DFT results

r2SCAN+rVV10 predicts that BaCe3S6 (P21/m) has a volume of 26.6 Å³/atom.
DFT-r2SCAN predicts that Ti₃Zn₂ (I4/mmm, tetragonal) has a hydrostatic bulk modulus of 114 GPa.